First-principles data

1. BaCrO3Cl2 [P1]: r2SCAN+rVV10 density 3.50 g/cm³, energy above competing phases 69 meV/atom, cohesive energy 4.67 eV/atom
2. La2TcO4 [I4/mmm]: r2SCAN+rVV10 computed least direct gap 1.24 eV